Simulation summary

Task: estimate the PBEsol on r²SCAN geometries result for In on Os's site at the I2 stacking fault on (0001) in Os [P63/mmc] (remark: not checked against measurements; the reference site may not be converged).
Answer: segregation energy (on the site nearest the fault plane, negative if bound) -0.934 eV

Task: estimate the r²SCAN+rVV10 on rev-vdW-DF2 geometries result for an ordered monolayer of the carboxylic acid C13H26O2 (R-COOH → RCOO* + ½ H2, R = dodecyl) on unpassivated (001) face of β-Mo2N (3.69 molecules per nm², 2 per cell) (remark: not checked against measurements; r2SCAN+rVV10's magnetism here may be an artefact).
Answer: work function of the uncoated surface 3.80 eV

Task: estimate the TASK result for O-site N near the a-SiO2/a-InGaZnO4 interface (0.8 Å into the amorphous InGaZnO4 from interface 1, at a site bonded to 1 Ga + 1 In + 1 Si) (remark: one site in one model; a metastable level in HSE06; the same calculation in HSE06 missed its lab check).
Answer: transition level above valence band of amorphous InGaZnO4 (0/-1) 1.35 eV

Task: estimate the r²SCAN result for the recoil ejection of HfCl from the surface of aminated monoclinic HfO2(001), with 3.8 bridging NH2 and 3.8 bridging OH per nm², then modified (NH2 replaced by Cl: 0.9 per nm²) (kick along the outward normal to the group HfCl as a whole, which has 5 Hf-O bonds to the surface and whose Hf lies 2.54 Å below the highest atom, 1.06 nm² cell at 0 K) (remark: not checked against measurements).
Answer: frozen-atom removal energy (to take neutral HfCl far away with every atom frozen) 20.19 eV

Task: estimate the rev-vdW-DF2 result for the reaction Al(N(CH3)2)2(Cp)* → Al(N(CH3)2)(Cp)* + N(CH3)2* on Al-terminated Ni2Al3(10-11) (remark: this method puts whole depositions too far uphill; an adsorbate's ring lies on the surface, and has nearly left its metal).
Answer: reaction energy (each species adsorbed separately) -0.17 eV

Task: estimate the r²SCAN result for an O atom (bonded to 3 In and 1 Ga; to 2 In, 1 Ga and 1 Zn without the defect; 3.39 Å from the defect) at an O vacancy holding one H (charge -1; as H on metal; the missing O was bonded to 1 In, 1 Ga and 1 Zn; nearest metals Zn at 1.5 Å, Ga at 1.8 Å, In at 2.0 Å, Ga at 2.7 Å and Zn at 3.5 Å) in amorphous In-Ga-Zn-O (In:Ga:Zn = 2:1:1) (remark: not checked against measurements; a learned potential made the glass; the structure isn't a minimum in HSE06; it may ionize in a larger cell; metals trap two of the electrons, and in HSE06 such forms are almost never as stable as charge +1; without the cell's charged background, about 0.2 eV higher per unit of positive charge; with the core hole its sign may differ).
Answer: initial-state O 1s binding-energy shift (relative to its element's mean in the defect-free film) 0.04 eV and initial-state O 1s binding-energy shift (relative to the same atom without the defect) -0.24 eV

Q: What does r²SCAN+rVV10//rev-vdW-DF2 give for adsorbed NH3 on Ru(0001) with preadsorbed C2H5 at 5.9 per nm² (1.02 nm² cell) (remark: the same calculation in rev-vdW-DF2 missed its lab check on clean surfaces)?
A: The adsorption energy (negative if bound) is -0.62 eV and the change in adsorption energy from the clean surface (positive if weaker) is 0.68 eV.

Q: What does ωB97X-D3(BJ) give for the transition state of the gas-phase protolysis Pt(CH3)(cod)F + HF → Pt(cod)F2 + CH4 (singlet path; cod: 1,5-cyclooctadiene)?
A: The Pt-C distance (breaking bond) is 2.34 Å, the Pt-C Mayer bond order (breaking bond) is 0.45, the H-F distance (breaking bond) is 1.29 Å, the H-F Mayer bond order (breaking bond) is 0.33, the Pt-F distance (forming bond) is 2.38 Å and the Pt-F Mayer bond order (forming bond) is 0.23.